- amorphous In-Ga-Zn-O (In:Ga:Zn = 3:2:1), In atom (bonded to 6 O; 3.90 Å from the defect) at an O vacancy (charge 0; the missing O was bonded to 1 In, 1 Ga and 2 Zn; nearest metals Ga at 1.7 Å, Zn at 2.0 Å, In at 2.4 Å, Zn at 2.5 Å and Ga at 3.2 Å): DFT (r2SCAN) (remark: not checked against measurements; a learned potential made the glass; with the core hole its sign may differ) In 1s binding energy shift in the initial-state approximation, relative to the In mean in the pristine film -0.08 eV, change in the atom's initial-state In 1s binding energy on introducing the defect -0.04 eV
- amorphous ternary oxide containing indium and zinc in a mole ratio of 1 to 1, In atom (bonded to 5 O; 2.93 Å from the defect) at interstitial H (charge -1; as a hydroxyl; nearest metals Zn at 2.5 Å, Zn at 2.6 Å, Zn at 2.7 Å, In at 2.9 Å and Zn at 3.2 Å): DFT (r2SCAN) (remark: not checked against measurements; a learned potential made the glass; it may ionize in a larger cell; metals trap two of the electrons, and in HSE06 such forms are almost never as stable as charge +1; without the cell's charged background, about 0.2 eV higher per unit of positive charge; with the core hole its sign may differ) In 1s binding energy shift in the initial-state approximation, relative to the In mean in the pristine film -0.11 eV, change in the atom's initial-state In 1s binding energy on introducing the defect 0.02 eV